{"formula": "amorphous InGaZnO4 surface with an OH density of 6.9 nm⁻²", "case": "reaction O-H* + O-W(NtBu)2(NMe2)* → (O)2W(NtBu)2* + HNMe2 (later ligand exchange; following O-H* + W(NtBu)2(NMe2)2 → O-W(NtBu)2(NMe2)* + HNMe2; the grafted W is bonded to one O and one OH of the surface), 1.16 nm² surface cell", "xc": "transition-state theory on RPBE//r²SCAN+rVV10", "remark": "r2SCAN+rVV10 missed its lab check on barriers; one patch of a glass that a learned potential made", "log10 of the rate constant of crossing the barrier in s⁻¹ (100 °C)": 0.1, "log10 of the rate constant of crossing the barrier in s⁻¹ (200 °C)": 2.8, "log10 of the rate constant of crossing the barrier in s⁻¹ (300 °C)": 4.5, "log10 of the rate constant of crossing the barrier in s⁻¹ (400 °C)": 5.7}